Computed values

compound, space group, system, theory, remark, result
β-phase Ga2O3(-201) with an amorphous SiO2 overlayer, -, Ga atom (bonded to 4 O at 1.78 to 2.08 Å; 4.5 Å from the defect's centre; 1.2 Å into the β-Ga2O3 from the interface) at interstitial H (charge +1; 0.3 Å into the β-Ga2O3 from the interface) in a stack, HSE06 ΔSCF, atoms' shifts narrowly missed their lab check; one small model of the interface; a lower structure may be missing, Ga 2p core-level shift relative to the mean line in defect-free β-Ga2O3 0.83 eV
4H-silicon carbide, -, "B–Al defect pair (B_C–Al_Si), 4H, charge state -1, S = 1/2, hexagonal Si and quasi-cubic C sites, approximately Cs symmetry", DFT-HSE06, -, summed spin population Σρ(Al) 0.15 electrons; summed spin population Σρ(B) 0.47 electrons; summed spin population Σρ(C) 0.30 electrons; summed spin population Σρ(Si) 0.08 electrons
a-In-Zn-O (cation ratio In:Zn = 1:5), -, "O atom (bonded to 4 Zn; 3.52 Å from the defect) at interstitial H (charge -1; as a hydroxyl; nearest metals Zn at 2.2 Å, Zn at 2.3 Å, Zn at 2.4 Å, Zn at 2.4 Å and Zn at 2.5 Å)", LAK on r2SCAN geometries, "such values missed their lab check; a learned potential made the glass; metals trap two of the electrons, and in HSE06 such forms are almost never as stable as charge +1; includes a lasting rearrangement of the glass", ¹⁷O quadrupolar coupling constant C_Q 2.12 MHz
a-In-Zn-O (cation ratio In:Zn = 1:2), -, "Zn atom (bonded to 4 O; to 5 O without the defect; 3.97 Å from the defect) at interstitial H (charge -1; as H on metal; nearest metals In at 1.8 Å, Zn at 1.9 Å, Zn at 2.1 Å, In at 2.9 Å and In at 2.9 Å)", DFT-r2SCAN, "not checked against measurements; a learned potential made the glass; usually not the lowest form at this charge; without the cell's charged background, about 0.2 eV higher per unit of positive charge; with the core hole its sign may differ", initial-state Zn 1s binding energy relative to the average for zinc in the defect-free film 0.32 eV; initial-state zinc 1s core-electron binding energy minus that of the same atom without the defect 0.01 eV
C at a subsurface interstitial site of Mo(100), -, "most stable subsurface site within 2.15 Å of the surface, 1.3 C per nm²", rev-vdW-DF2, -, largest shift in a host atom's position 0.68 Å; elastic energy of the host crystal 1.44 eV
hydroxylated hexagonal La2O3(0001) with 10.0 × 10¹⁴ OH per cm², -, "loss peak (mostly the O-H stretch of OH bonded to three La) in the infrared difference spectrum (after less before, reacting groups only, field normal to the surface, 20 cm-1 line width) of the step O-H* + HfCl4 → O-HfCl3* + HCl, slab model with a cell area of 1.2 nm²", r2SCAN+rVV10, such values missed their lab check in r2SCAN+rVV10; one of several forms of this termination; the product may have lower forms, harmonic frequency 3809 cm⁻¹
monoclinic hafnia, P21/c, "vacancy–Mg defect pair (V_O–Mg_Hf), O sublattice position coordinated by 3 Hf atoms, mean separation 2.08 Å, total spin magnetization 1 μB (charge state +1), 0 μB (charge state 0)", DFT-HSE06, one charge is never the lowest (negative U), (0/+1) thermodynamic transition level above the valence band edge 0.73 eV; (0/+1) thermodynamic transition level below the conduction band edge 4.99 eV
CoAl (cobalt aluminide), Pm-3m, "under uniaxial compression along [110], all other stress components relaxed", DFT-r2SCAN, "run without spin, though a magnetic state lies lower at the highest stress", "min. phonon freq. (10% compressive strain, small-supercell q-points, excl. Γ acoustic modes, imaginary if < 0) 4.05 THz"
As2Se3 glass, -, "reaction As-Se + HCl → As-Cl + H-Se of one molecule with one As-Se bond, at one 2.4 Å bond picked as typical, with the attacked As bonded to 3 Se, and the leaving Se to 1 Se and 1 As at an angle of 97° to the bond", rev-vdW-DF2 on r2SCAN+rVV10 geometries, not checked against measurements; a learned potential made the glass; includes a lasting rearrangement of the glass, ΔE(free molecule + empty glass → pre-reaction complex) -0.45 eV
zinc-blende AlAs, F-43m, "Si on Al's site next to a vacancy of Al, charge -2", DFT-r2SCAN, such values missed their lab check; one k-point can split like atoms by about 0.3 eV, "As 3d XPS binding energy shift from the pristine host (initial-state approximation, one atom 1.2 Å away from the defect center) -0.80 eV; initial-state As 3d core-level binding-energy shift relative to the perfect crystal, averaged over 2 atoms 3.0 Å from the defect center -1.43 eV; initial-state As 3d core-level binding-energy shift relative to the perfect crystal, averaged over 2 atoms 3.1 Å from the defect center -0.08 eV; As 3d XPS binding energy shift from the pristine host (initial-state approximation, one atom 4.0 Å away from the defect center) -1.45 eV; As 3d XPS binding energy shift from the pristine host (initial-state approximation, one atom 4.2 Å away from the defect center) 0.03 eV"
Al(CH3)3* on Al-terminated RuAl(100) at a preadsorbed Cp coverage of 3.1 nm⁻², -, periodic surface cell of 1.61 square nanometres, rev-vdW-DF2, -, d(Al–C) in the adsorbate 1.98 Å
zircon-type hafnium silicate, -, "N–Al defect pair (N_O–Al_Si), q = +3, S = 1/2, approximately C1 symmetry", DFT-HSE06, -, summed spin population Σρ(Al) 0.00 electrons; summed spin population Σρ(Hf) 0.03 electrons; summed spin population Σρ(N) 0.71 electrons; summed spin population Σρ(O) 0.27 electrons; summed spin population Σρ(Si) 0.00 electrons